WPtPd (Imm2) / rev-vdW-DF2 / calculated band gap: 0.00 eV
C1 Mo1 W1 (P21212), (010) facet, 5.2 Å film / vdW-DF-cx / calculated band gap: 0.00 eV
Cu1 Ga1 S2 (Pmn21) / r²SCAN+D3(BJ)-ATM (remark: doubtful: so small a gap may close between the k-points) / calculated band gap: 0.05 eV [experiment: Cu1 Ga1 S2 (I-42d): band gap = 2.4 eV]
TiBrCl (P4/nmm), (100) surface, 6.9 Å film / DFT-PBE / calculated band gap: 0.59 eV
CsKB6H6 (F-43m) / DFT-PBE / calculated band gap: 4.63 eV
Pb5SSe2Te2 (R3m) / PBE0 / calculated band gap: 1.36 eV
As1 In1, (110) slab, about 11 Å thick / HSE06@PBE / calculated band gap: 1.04 eV
Bi2 S1 Se2 (P2/m) / PBE0@PBE / calculated band gap: 1.37 eV